Calculated properties

YPdZn [P6̄2m, No. 189], (101̄0) face, film 18.7 angstroms in thickness
functional: vdW-DF3-opt2
work function: 3.47 eV

lithium tetraborate [I4₁cd, No. 110], fluorine-on-oxygen substitution (site 3 of 4), 1 out of 28
functional: r²SCAN+rVV10
cell spin magnetic moment: 1 μ_B
maximum site-projected spin moment: 0.146 μ_B

PdNi₃GeSi₃ [R3, No. 146], neutral silicon monovacancy, 32-site supercell, all Δμ = 0 relative to the elemental phases
functional: MACE-MPA-0 (machine-learned potential)
E_f: -0.16 eV

KTlCl₂ [R3̄m, No. 166], neutral hydrogen in an interstitial position, 28 atoms per supercell
functional: DD-PBE0
remark: doubtful: differences from other cells or methods may come from unequal k-meshes, smearings or other settings
maximum site-projected spin moment: 0.347 μ_B

CrMnFeNi₅ [Immm, No. 71]
functional: TM
remark: doubtful
density of states N(E) averaged over approximately EF ± 0.4 eV: 0.721 states/eV per atom
spin polarization near the Fermi level: -36.99 %
maximum site-projected spin moment: 3.044 μ_B

Ag₂CdSiSe₂Te₂ [Fmm2, No. 42], bismuth-on-tellurium substitution, 1 out of 8
functional: PET-OMAD-S (machine-learned potential)
ΔE_sub: 0.86 eV

Pd₂In₃ [C2/m, No. 12]
functional: DFT-r2SCAN
average volume per atom: 20.0 Å^3/atom

Rb₂GeClBr₃ [Immm, No. 71], neutral chlorine monovacancy, 35-site supercell, all Δμ = 0 relative to the elemental phases
functional: SOGGA
remark: doubtful: it includes the strain energy of another functional's geometry
E_f: 3.07 eV

Ba₃MgAg₂ [P4/mmm, No. 123]
functional: MS-PBEl
density of states N(E) averaged over approximately EF ± 0.4 eV: 0.880 states/eV per atom

1T-SnSe2 [P-3m1], P substituting for Se, 1 in 18
functional: r²SCAN+D3(BJ)
ΔE_sub: 2.05 eV

RhPtCuAl [F4̄3m, No. 216], silver-on-copper substitution, 1 out of 8
functional: rev-vdW-DF2
density of states N(E) averaged over approximately EF ± 0.4 eV: 0.422 states/eV per atom

BaAuO2 [C2/m]
functional: DFT (LDA)
density of states N(E) averaged over approximately EF ± 0.4 eV: 1.098 states/eV per atom

Pt₂Ni₃ [R3̄m, No. 166]
functional: DFT-PBEsol
density of states N(E) averaged over approximately EF ± 0.4 eV: 1.445 states/eV per atom
spin polarization near the Fermi level: -56.05 %
maximum site-projected spin moment: 0.764 μ_B

Mn2Ta2O7 [C2/m]
functional: HSE12s
remark: not the ground state
maximum site-projected spin moment: 4.639 μ_B

Nb₃Ni [Pm3̄n, No. 223], iron-on-nickel substitution, 1 out of 8
functional: DFT-PBEsol
density of states N(E) averaged over approximately EF ± 0.4 eV: 1.085 states/eV per atom

La₂Ag₄ZnAl₃ [C222, No. 21], neutral interstitial lanthanum, 30 atoms per supercell
functional: DFT-PBEsol
max. displacement of host atoms: 2.032 angstrom